- LaZnGa3 [P21/m]: DFT (PBEsol) computed band gap 0.00 eV
- Mn2Pt2Ni7 [No. 12]: DFT (PBEsol) computed band gap 0.00 eV
- Sr2IrAuIn4 [No. 38], (010) face, 11.2 Å thick: hybrid DFT (HSE06) (remark: doubtful: it includes the strain energy of another functional's geometry) surface energy 0.93 J/m²
- PtTe5 [Cmmm], Au substituting for Pt, 1 in 6: DFT (PBEsol) substitution energy 0.66 eV
- La5CoAu2 [No. 55]: hybrid DFT (HSE06) computed band gap 0.00 eV
- Hf3Fe2In [P4/mmm]: DFT (PBEsol) computed band gap 0.00 eV
- LaNiCuSi2 [No. 119]: rev-vdW-DF2 density of states within about 0.2 eV of the Fermi level 0.444 states/eV per atom
- Au2Al, thin (110)-oriented layer, thickness of about 8 Å, with substitution of the outermost Al by In: DFT (PBEsol) mean distance to the nearest neighbour 2.571 Å, height between the outermost atoms 7.481 Å, distance from a replaced site to the nearest atom of the rest of the film 2.715 Å